Q: What does r2SCAN give for tetragonal Pt1 Se4 Y5 (space group I4/mmm, tetragonal)?
A: The NN Y–Pt separation is 2.81 angstrom and the NN Y–Se separation is 2.88 angstrom.

Task: estimate the r²SCAN+U result for cubic F8 Na6 V1 (space group Fm-3m, cubic).
Answer: NN V–F separation 2.08 angstrom and NN Na–F separation 2.30 angstrom

Task: estimate the r2SCAN result for tetragonal Co1 Pt2 (space group I41/amd, tetragonal).
Answer: minimum Co–Co interatomic distance 2.65 angstrom, NN Co–Pt separation 2.66 angstrom and minimum Pt–Pt interatomic distance 2.66 angstrom

Q: What does r2SCAN give for rhombohedral Co1 La2 Sr1 (space group R3m, rhombohedral)?
A: The NN La–Co separation is 2.77 angstrom and the minimum Sr–Sr interatomic distance is 4.12 angstrom.

Task: estimate the r²SCAN+rVV10 result for monoclinic Br6 Na1 Rb1 Zn2 (space group C2/c, monoclinic).
Answer: NN Zn–Br separation 2.32 angstrom, NN Na–Br separation 2.83 angstrom and NN Rb–Br separation 3.41 angstrom

Q: What does r2SCAN give for tetragonal Ca2 Ga4 Pd3 Zn1 (space group P-4m2, tetragonal)?
A: The NN Pd–Ga separation is 2.48 angstrom, the NN Zn–Ga separation is 2.53 angstrom and the NN Ca–Ga separation is 3.26 angstrom.

Task: estimate the r2SCAN result for triclinic As3 Cu4 O12 Pb1 (space group P-1, triclinic).
Answer: NN As–O separation 1.68 angstrom, NN Cu–O separation 1.87 angstrom and NN Pb–O separation 2.50 angstrom

Q: What does r2SCAN give for Sr3CaSn16 (space group Imm2)?
A: The minimum Sn–Sn interatomic distance is 2.89 angstrom, the NN Ca–Sn separation is 3.38 angstrom and the NN Sr–Sn separation is 3.46 angstrom.

Task: estimate the r2SCAN result for orthorhombic Au3 La2 Zn2 (space group Cmcm, orthorhombic).
Answer: NN Au–Zn separation 2.63 angstrom and NN La–Au separation 3.14 angstrom

Q: What does r2SCAN give for monoclinic C1 Cl2 N2 Sr1 Yb1 (space group Cm, monoclinic)?
A: The NN C–N separation is 1.23 angstrom, the NN Yb–N separation is 2.47 angstrom, the NN Sr–N separation is 2.58 angstrom and the NN Yb–Cl separation is 2.88 angstrom.

Task: estimate the r2SCAN result for TlSr2TaO6 (space group P21/c).
Answer: NN Ta–O separation 1.99 angstrom, NN Tl–O separation 2.25 angstrom and NN Sr–O separation 2.49 angstrom

Task: estimate the r²SCAN+rVV10 result for LaPS4 (space group P21/c).
Answer: NN P–S separation 2.00 angstrom and NN La–S separation 2.87 angstrom